Si3Ge (P-4m2) containing 1.5×10²¹ Pb atoms/cm³ in place of 4.17% of the Si atoms, ordered alloy, neutral dopants (periodic supercell), site neighbored by 2 Si and 2 Ge, pristine r2SCAN lattice, site symmetry mm2, spin-orbit coupling excluded by TASK on r2SCAN geometries (remark: not checked against measurements; another form is close in energy, and other methods may prefer it) => free-carrier-to-dopant ratio n_free/N_dop (carriers in host bands) 0.00
GaP (gallium monophosphide), Ga-site Zr, overall spin moment 0 μB when the defect charge is +1, 1 μB when it is 0 by DD-r2SCAN (remark: such barriers missed their lab check, and real ones can be far lower) => Marcus barrier height for electron trapping at the defect with charge +1 2.12 eV
Pbcn ZrO2 (111) slab in vacuum (5 cation layers), orientation given for a 5.0 × 5.6 × 5.2 Å bulk cell, each surface carrying 4 adsorbed H2O per 48 Å² by PBEsol on r2SCAN+rVV10 geometries (remark: the same calculation in r2SCAN+rVV10 missed its lab check; the Pbcn crystal isn't quite a minimum; the bare film is only metastable) => ΔE per adsorbed H2O with respect to the clean film (negative when adsorption is favored) -1.219 eV
the reaction CH3OH* → CH3* + OH* on Rh(211) precovered with 1.7 acac per nm², 1.78 nm² cell, acac: acetylacetonate by r2SCAN+rVV10//rev-vdW-DF2 (remark: the same calculation in rev-vdW-DF2 missed its lab check on clean surfaces' barriers; the slab's lower magnetic state isn't used; the clean surface's cell may differ in width) => coverage-induced shift of the transition-state energy from its clean-surface value, both relative to the gas phase 0.00 eV